DFT results

formula & symmetry & functional & density of states within about 0.2 eV of the Fermi level [states/eV per atom] & Drude plasma energy (mean over directions) [eV] & resistivity times mean free path, ρλ (mean over directions) [10⁻¹⁶ Ω m²] \\
\hline
orthorhombic CaPdAg & No. 74 & r2SCAN & 0.316 & 4.771 & 16.81 \\